pristine W(110), MoCl5 adsorbed on a full inhibitor layer of pinacolborane (bound by HBpin → BC6H12O2* + ½ H2; 2.7 per nm²), 1.48 nm² cell / transition-state theory on r2SCAN+rVV10 (remark: not checked against measurements; each molecule is taken to wait as the bound ion; it binds more strongly between the inhibitors; the adsorbed precursor is ionized, so this holds only at about one per cell; with estimated vibrations) / activation energy for molecular desorption from the Arrhenius equation at 400 °C 2.08 eV / log10 of the prefactor of molecular desorption in s⁻¹ at 400 °C 16.8 / log10 of the rate coefficient for molecular desorption in s⁻¹ at 250 °C -3.2 / log10 of the rate coefficient for molecular desorption in s⁻¹ at 400 °C 1.3 / log10 of the rate coefficient for molecular desorption in s⁻¹ at 550 °C 4.1
OH-terminated amorphous HfO2 (6.7 OH nm⁻²), reaction Ru(tmm)(CO)3 → Ru(tmm)(CO)2* + CO (Ru(tmm)(CO)3 = tricarbonyl(trimethylenemethane)ruthenium) at a full inhibitor layer of (dimethylamino)trimethylsilane (bound by SiMe3(NMe2) + H* → SiC3H9* + C2H7N; 2.5 per nm²), less one molecule per cell,, 1.19 nm² cell, gas at 10 Pa / transition-state theory on ωB97M-V//r2SCAN+rVV10 (remark: not checked against measurements; an unconfirmed saddle; one patch of a glass that a learned potential made; the top may be a constrained point on the way into the layer; with estimated vibrations) / base-10 logarithm of the per-site net rate in s⁻¹ at 350 °C, assuming no competing reactions -8.2
pristine Ru(0001), reaction C7H18NSi* + H2 → SiMe3(NEt2) + H* at a full inhibitor layer of (diethylamino)trimethylsilane (bound by SiMe3(NEt2) → SiC7H18N* + ½ H2; 1.9 per nm²), 1.57 nm² cell, gas at 10 Pa / transition-state theory on rev-vdW-DF2//r2SCAN+rVV10 (remark: r2SCAN+rVV10 missed its lab check on layers' densities and losses; includes a rearrangement of the surface; the adsorbed molecule has a nearly broken bond; the saddle covers only part of the step) / Arrhenius parameter Ea for the rate constant from the adsorbed state at 250 °C 0.03 eV / log10 k_fwd (k_fwd in s⁻¹, adsorbed reactant) at 250 °C 12.8
OH-terminated amorphous SiO2 (4.1 OH nm⁻²), reaction O-[C3H9Si]* + GaMe3 → O-GaMe2* + [C3H9Si]Me (GaMe3 = trimethylgallium) at a full inhibitor layer of (dimethylamino)trimethylsilane (bound by SiMe3(NMe2) + H* → SiC3H9* + C2H7N; 2.8 per nm²), less one molecule per cell,, 1.45 nm² cell, gas at 10 Pa / transition-state theory on HSE06-D3(BJ)//r2SCAN+rVV10 (remark: not checked against measurements; one patch of a glass that a learned potential made; the slab has a lower form; with estimated vibrations) / log10 k_fwd (k_fwd in s⁻¹, adsorbed reactant) at 250 °C -9.9
clean (100) surface of TiN, RuO4 adsorbed on a full inhibitor layer of methanesulfonic acid (bound by MeSO3H → CH3SO3* + ½ H2; 5.6 per nm²), 1.78 nm² cell / r2SCAN+rVV10 (remark: not checked against measurements; its electronic state is in doubt; the adsorbed precursor is ionized, so this holds only at about one per cell) / adsorption energy for molecular (undissociated) adsorption, negative if favorable -0.74 eV